[HSE06 hybrid DFT] Sn substituting for Si at the TiSi(001)/Si(111) interface, 1.95·10¹⁴ at./cm² (remark: an idealized interface; the same calculation in r2SCAN failed its lab check): shift of the electron barrier (doped less clean) = -0.05 eV
[r2SCAN meta-GGA] Se substituting for Si at the TiSi(001)/Si(111) interface, 1.95·10¹⁴ at./cm² (remark: a lone dopant may differ; an idealized interface; this method failed its lab check): shift of the electron barrier (doped less clean) = -0.13 eV
[r2SCAN meta-GGA] H as an interstitial at the interface of TiGe2(010) on Ge(001), 1.24×10¹⁴ per cm² (remark: another sort of site lies lower; the Fermi level reaches a band edge; an idealized interface; this method failed its lab check): shift of the electron barrier (doped less clean) = 0.01 eV
[HSE06 hybrid DFT] Te_As substitutional defect at the interface between TiN(001) and In0.5Ga0.5As(001), 1.44·10¹⁴ at./cm² (remark: the Fermi level reaches a band edge; a coarse k-mesh; an idealized interface; the same calculation in r2SCAN failed its lab check on Si and Ge): shift of the electron barrier (doped less clean) = 0.26 eV
[r2SCAN meta-GGA] Se in place of As at the interface of Au(001) on GaAs(001), 1.56×10¹⁴ per cm² (remark: a lone dopant may differ; an idealized interface; this method failed its lab check on Si and Ge): shift of the electron barrier (doped less clean) = -0.31 eV
[HSE06 hybrid DFT] O interstitial at the TiSi(010)/Si(110) interface, 1.59·10¹⁴ at./cm² (remark: a nearly equal site gives another shift; an idealized interface; the same calculation in r2SCAN failed its lab check): shift of the electron barrier (doped less clean) = 0.09 eV
[r2SCAN meta-GGA] Zn_Ga at the Pt(001)/GaAs(001) interface, 1.56·10¹⁴ at./cm² (remark: an idealized interface; this method failed its lab check on Si and Ge): shift of the electron barrier (doped less clean) = 0.29 eV
[r2SCAN meta-GGA] Be_Ga substitutional defect at the interface between NiAl(001) and GaAs(001), 1.56·10¹⁴ at./cm² (remark: a lone dopant may differ; an idealized interface; this method failed its lab check on Si and Ge): shift of the electron barrier (doped less clean) = 0.35 eV